Compound & Theory & Remark & Length of the breaking Ir-C bond in the transition state [Å] & Rigid-slab imaginary frequency at the first-order saddle point, given as a positive number [cm-1] & net adsorbate charge at the transition state from Bader analysis [e] & ZPE difference between transition state and initial state [eV] \\
\hline
reaction Ir(cyclo[CCH2CH2CHCHCH2CH2CH])(Cp)* → Ir(Cp)* + cyclo[CCH2CH2CHCHCH2CH2CH]* on Ir(100) & rev-vdW-DF2 & the saddle is mainly another motion than the bond's breaking; further bonds break past the saddle & 3.12 & 49 & -0.29 & -0.11 \\